Computed values

- diamond cubic Si [Fd-3m], Au on Si's site next to interstitial Mn, charge -1, spin 5/2, about C3v symmetry, nucleus: Si with 3 Si at 2.32 Å and 1 Au at 2.33 Å, 4.84 Å from the atom with the most spin: PBEsol on HSE06 geometries (remark: not a gapped ground state in this method; sensitive to the k-mesh) Voronoi spin population of the atom 0.009 electrons